Calculated properties

When the reaction SiH3CH3(g) → SiH2CH3* + H* (dissociative adsorption) at neighbouring atoms of two dimers in one row (bare Ge and bare Ge) on adsorbate-free Si(001)-(2×1) (in-plane supercell area 2.36 nm²) is calculated with r2SCAN+rVV10 (remark: a state with two lone dangling bonds may have a lower, spin-polarized form), the new Si-Ge bond length in the product is 2.37 Å and the new H-Ge bond length in the product is 1.53 Å. When the reaction SiH2Cl2(g) → SiHCl2* + H* (dissociative adsorption) at the two atoms of one dimer (bare Ge and bare Ge) on clean Ge(001)-2×1 at an in-plane strain of −3.0% (in-plane supercell area 2.41 nm²) is calculated with r2SCAN+rVV10, the new Si-Ge bond length in the product is 2.37 Å and the new H-Ge bond length in the product is 1.54 Å.